Simulation summary

Formula, Space group, System, Theory, Remark, Result
InZn2AgS4, I-4, -, G0W0 from r2SCAN (with r2SCAN's spin-orbit coupling added), -, computed difference between the direct and fundamental band gaps (G0W0+SOC) 0.00 eV
orthorhombic Fe3B, Pnma, (010) surface plane, r2SCAN, -, surface energy γ 2.83 J/m^2
In7Te, Fm-3m, -, r2SCAN, -, calculated density 6.91 g/cm³; formation energy with respect to competing phases 96 meV/atom; Fermi-level density of states 0.38 per eV per atom
Ag2Zn3, C2/m, -, r2SCAN+rVV10, -, cell volume per atom 15.0 Å3/atom
SnZrO3, R-3, "start: r²SCAN, carriers: holes", "G0W0 from r2SCAN, with spin-orbit coupling where it matters, averaged at 300 K, over all directions", -, G₀W₀ mean hole effective mass m_h* 0.56 m0
Al10Mn2Ca, Fmmm, -, r2SCAN, -, maximum magnetic moment on an individual atom 2.64 μ_B; magnetic polarization J 0.25 T; magnitude of the spin polarization at the Fermi level 23 %; FM stabilisation energy against the most favourable competing order 5 meV per magnetic atom
In2MgCu2S5, Cm, -, r2SCAN+rVV10, -, formation enthalpy -0.82 eV per atom
ZnCaSr, Pnma, (101) surface plane, r2SCAN, -, electron work function 2.60 eV
ZnMg2O3, Immm, -, r2SCAN+rVV10, -, bulk modulus B_0 178 GPa
Mn5NaBr12, C2/m, -, r2SCAN+U+rVV10, the magnetic order is undecided, maximum magnetic moment on an individual atom 4.56 μ_B
Ho2CCl2, R-3m, "carriers: electrons, level: amset-hse06, length: 12, thickness: 3, oxide: 0.7, gates: 2, supply: 0.6, off: -8, mobility: 88.2, mass: 0.407, states mass: 2.26", "a transistor's simulation (drift-diffusion, with an input set by hand)", with a chosen input, on-state drain current per unit width of the n-channel device 402 μA/μm; n-FET subthreshold swing 80 mV per decade; DIBL of the nFET 119 mV/V
Ba2BiTaO6, C2/m, (001) surface, r2SCAN, -, surface energy γ 0.73 J/m^2